r2SCAN run on InGaZnO4 in the amorphous phase, Zn atom (bonded to 5 O; to 4 O without the defect; 2.65 Å from the defect) at interstitial H (charge -1; as a hydroxyl; nearest metals Zn at 2.1 Å, Ga at 2.4 Å, In at 2.5 Å, Zn at 2.6 Å and Zn at 2.7 Å) (remark: not checked against measurements; a learned potential made the glass; metals trap two of the electrons, and in HSE06 such forms are almost never as stable as charge +1; includes a lasting rearrangement of the glass; without the cell's charged background, about 0.2 eV higher per unit of positive charge; with the core hole its sign may differ) finished: ΔEB(Zn 1s, initial state) with respect to the pristine-film Zn average = 0.03 eV, defect-induced initial-state shift in the Zn 1s binding energy of the same atom = 0.27 eV
r2SCAN run on a-InGaZnO (In:Ga:Zn = 1:3:6), Zn atom (bonded to 4 O; 3.74 Å from the defect) at an O vacancy holding one H (charge -1; as H on metal; the missing O was bonded to 2 Ga and 2 Zn; nearest metals Ga at 1.8 Å, Ga at 2.2 Å, Zn at 2.4 Å, Zn at 2.6 Å and Zn at 2.9 Å) (remark: not checked against measurements; a learned potential made the glass; metals trap two of the electrons, and in HSE06 such forms are almost never as stable as charge +1; without the cell's charged background, about 0.2 eV higher per unit of positive charge; with the core hole its sign may differ) finished: ΔEB(Zn 1s, initial state) with respect to the pristine-film Zn average = 0.08 eV, defect-induced initial-state shift in the Zn 1s binding energy of the same atom = -0.21 eV
r2SCAN run on a-InGaZnO (In:Ga:Zn = 3:1:2), Zn atom (neighbours O at 1.97, 1.99 and 1.99 Å; H at 1.63 Å; nearest metal Zn at 2.84 Å; 1.63 Å from the defect) at interstitial H (charge -1; as H on metal; nearest metals Zn at 1.6 Å, Zn at 1.7 Å, Ga at 3.1 Å, In at 3.3 Å and In at 3.3 Å) (remark: not checked against measurements; a learned potential made the glass; usually not the lowest form at this charge; without the cell's charged background, about 0.2 eV higher per unit of positive charge; with the core hole its sign may differ) finished: ΔEB(Zn 1s, initial state) with respect to the pristine-film Zn average = 0.14 eV, defect-induced initial-state shift in the Zn 1s binding energy of the same atom = 0.06 eV
r2SCAN run on a-In-Zn-O (cation ratio In:Zn = 1:3), Zn atom (bonded to 4 O; 2.66 Å from the defect) at interstitial H (charge -1; as H on metal; nearest metals Zn at 1.7 Å, Zn at 1.7 Å, Zn at 2.6 Å, Zn at 2.6 Å and Zn at 2.7 Å) (remark: not checked against measurements; a learned potential made the glass; usually not the lowest form at this charge; without the cell's charged background, about 0.2 eV higher per unit of positive charge; with the core hole its sign may differ) finished: ΔEB(Zn 1s, initial state) with respect to the pristine-film Zn average = 0.06 eV, defect-induced initial-state shift in the Zn 1s binding energy of the same atom = -0.23 eV
r2SCAN run on a-InGaZnO (In:Ga:Zn = 1:1:4), Zn atom (neighbours O at 1.87, 1.88, 2.07 and 2.21 Å; nearest metal Zn at 2.88 Å; 2.3 Å from the defect) at an O vacancy (charge +2; the missing O was bonded to 1 Ga and 3 Zn; nearest metals Zn at 1.8 Å, Zn at 2.3 Å, Zn at 2.3 Å, Ga at 2.3 Å and Ga at 3.2 Å) (remark: not checked against measurements; a learned potential made the glass; includes a lasting rearrangement of the glass; without the cell's charged background, about 0.2 eV higher per unit of positive charge; with the core hole its sign may differ) finished: ΔEB(Zn 1s, initial state) with respect to the pristine-film Zn average = -0.05 eV, defect-induced initial-state shift in the Zn 1s binding energy of the same atom = -1.17 eV
r2SCAN run on a-Ga-Zn-O (cation ratio Ga:Zn = 1:5), Zn atom (with a share of the trapped electrons; neighbours O at 1.99, 1.99 and 2.04 Å; nearest metal Ga at 2.41 Å; 4.89 Å from the defect) at an O vacancy holding one H (charge -1; as H on metal; the missing O was bonded to 1 Ga and 2 Zn; nearest metals Zn at 1.8 Å, Zn at 2.1 Å, Zn at 2.7 Å, Zn at 2.7 Å and Ga at 2.9 Å) (remark: not checked against measurements; a learned potential made the glass; metals trap two of the electrons, and in HSE06 such forms are almost never as stable as charge +1; without the cell's charged background, about 0.2 eV higher per unit of positive charge; with the core hole its sign may differ) finished: ΔEB(Zn 1s, initial state) with respect to the pristine-film Zn average = 0.74 eV, defect-induced initial-state shift in the Zn 1s binding energy of the same atom = 0.75 eV